First-principles data

isolated neutral Ar–Ag diatomic system, lowest-lying state found, rV(r)/(Z_1Z_2) in atomic units / scalar-relativistic r2SCAN (remark: not checked against measurements) / screening function of the repulsive pair potential at 2 Å: 0.000345 / screening function of the repulsive pair potential at 2.2 Å: 0.000175 / screening function of the repulsive pair potential at 2.4 Å: 8.86e-05 / screening function of the repulsive pair potential at 2.6 Å: 4.37e-05 / screening function of the repulsive pair potential at 2.8 Å: 1.99e-05 / screening function of the repulsive pair potential at 3 Å: 7.32e-06
isolated neutral Ne–Ge diatomic system, lowest-lying state found, rV(r)/(Z_1Z_2) in atomic units / scalar-relativistic r2SCAN (remark: not checked against measurements) / screening function of the repulsive pair potential at 1 Å: 0.0106 / screening function of the repulsive pair potential at 1.1 Å: 0.00710 / screening function of the repulsive pair potential at 1.2 Å: 0.00478 / screening function of the repulsive pair potential at 1.3 Å: 0.00327 / screening function of the repulsive pair potential at 1.4 Å: 0.00226 / screening function of the repulsive pair potential at 1.5 Å: 0.00158
isolated neutral Fe–Br diatomic system, lowest-lying state found, rV(r)/(Z_1Z_2) in atomic units / scalar-relativistic r2SCAN (remark: not checked against measurements) / screening function of the repulsive pair potential at 0.6 Å: 0.0378 / screening function of the repulsive pair potential at 0.7 Å: 0.0260 / screening function of the repulsive pair potential at 0.8 Å: 0.0177 / screening function of the repulsive pair potential at 0.9 Å: 0.0119 / screening function of the repulsive pair potential at 1 Å: 0.00807 / screening function of the repulsive pair potential at 1.1 Å: 0.00554
isolated neutral O–Sb diatomic system, lowest-lying state found, rV(r)/(Z_1Z_2) in atomic units / scalar-relativistic r2SCAN (remark: not checked against measurements) / screening function of the repulsive pair potential at 0.2 Å: 0.259 / screening function of the repulsive pair potential at 0.25 Å: 0.200 / screening function of the repulsive pair potential at 0.3 Å: 0.157 / screening function of the repulsive pair potential at 0.35 Å: 0.127 / screening function of the repulsive pair potential at 0.4 Å: 0.105 / screening function of the repulsive pair potential at 0.45 Å: 0.0867
isolated neutral Tc–Lu diatomic system, lowest-lying state found, rV(r)/(Z_1Z_2) in atomic units / scalar-relativistic r2SCAN (remark: not checked against measurements) / screening function of the repulsive pair potential at 0.35 Å: 0.0813 / screening function of the repulsive pair potential at 0.4 Å: 0.0635 / screening function of the repulsive pair potential at 0.45 Å: 0.0500 / screening function of the repulsive pair potential at 0.5 Å: 0.0390 / screening function of the repulsive pair potential at 0.6 Å: 0.0244 / screening function of the repulsive pair potential at 0.7 Å: 0.0161
isolated neutral Fe–As diatomic system, lowest-lying state found, rV(r)/(Z_1Z_2) in atomic units / scalar-relativistic r2SCAN (remark: not checked against measurements) / screening function of the repulsive pair potential at 1.2 Å: 0.00366 / screening function of the repulsive pair potential at 1.3 Å: 0.00241 / screening function of the repulsive pair potential at 1.4 Å: 0.00150 / screening function of the repulsive pair potential at 1.5 Å: 0.000874 / screening function of the repulsive pair potential at 1.6 Å: 0.000439 / screening function of the repulsive pair potential at 1.8 Å: -8.27e-05
isolated Co⁰–Co⁰ atom pair, lowest-lying state found, rV(r)/(Z_1Z_2) in atomic units / scalar-relativistic r2SCAN (remark: not checked against measurements) / screening function of the repulsive pair potential at 0.6 Å: 0.0336 / screening function of the repulsive pair potential at 0.7 Å: 0.0215
isolated neutral Ag–Lu diatomic system, lowest-lying state found, rV(r)/(Z_1Z_2) in atomic units / scalar-relativistic r2SCAN (remark: not checked against measurements) / screening function of the repulsive pair potential at 0.9 Å: 0.00711 / screening function of the repulsive pair potential at 1 Å: 0.00480 / screening function of the repulsive pair potential at 1.1 Å: 0.00329 / screening function of the repulsive pair potential at 1.2 Å: 0.00228 / screening function of the repulsive pair potential at 1.3 Å: 0.00158 / screening function of the repulsive pair potential at 1.4 Å: 0.00109
isolated neutral He–Ir diatomic system, lowest-lying state found, rV(r)/(Z_1Z_2) in atomic units / scalar-relativistic r2SCAN (remark: not checked against measurements; lacks spin-orbit coupling, which matters here) / screening function of the repulsive pair potential at 0.6 Å: 0.0381 / screening function of the repulsive pair potential at 0.7 Å: 0.0255 / screening function of the repulsive pair potential at 0.8 Å: 0.0171 / screening function of the repulsive pair potential at 0.9 Å: 0.0114 / screening function of the repulsive pair potential at 1 Å: 0.00737 / screening function of the repulsive pair potential at 1.1 Å: 0.00468
an isolated pair of neutral Sc and Zn atoms, lowest electronic state found, the interaction energy over the bare nuclei's repulsion / scalar-relativistic r2SCAN (remark: not checked against measurements) / screening function of the repulsive pair potential at 1.8 Å: 0.000712 / screening function of the repulsive pair potential at 2 Å: 0.000320 / screening function of the repulsive pair potential at 2.2 Å: 9.49e-05 / screening function of the repulsive pair potential at 2.4 Å: -2.06e-05 / screening function of the repulsive pair potential at 2.6 Å: -6.51e-05
isolated neutral Mn–Br diatomic system, lowest-lying state found, rV(r)/(Z_1Z_2) in atomic units / scalar-relativistic r2SCAN (remark: not checked against measurements) / screening function of the repulsive pair potential at 0.25 Å: 0.181 / screening function of the repulsive pair potential at 0.3 Å: 0.143 / screening function of the repulsive pair potential at 0.35 Å: 0.114 / screening function of the repulsive pair potential at 0.4 Å: 0.0883 / screening function of the repulsive pair potential at 0.45 Å: 0.0697 / screening function of the repulsive pair potential at 0.5 Å: 0.0562
an isolated pair of neutral Ar and Ru atoms, lowest electronic state found, the interaction energy over the bare nuclei's repulsion / scalar-relativistic r2SCAN (remark: not checked against measurements) / screening function of the repulsive pair potential at 0.6 Å: 0.0433 / screening function of the repulsive pair potential at 0.7 Å: 0.0307 / screening function of the repulsive pair potential at 0.8 Å: 0.0212 / screening function of the repulsive pair potential at 0.9 Å: 0.0144 / screening function of the repulsive pair potential at 1 Å: 0.0100 / screening function of the repulsive pair potential at 1.1 Å: 0.00706